Crystal	Symmetry	System	Theory	Remark	Cell spin magnetic moment [Bohr magnetons]	Maximum spin magnetic moment on a single atom [Bohr magnetons]
Cd₅HgS₆	Pm, No. 6	neutral Cd vacancy (VCd) (site 3 of 5), 24-atom host supercell	MS2	doubtful: the moment doesn't fit the electron count, so bands are partly filled on this k-mesh	1.355	0.205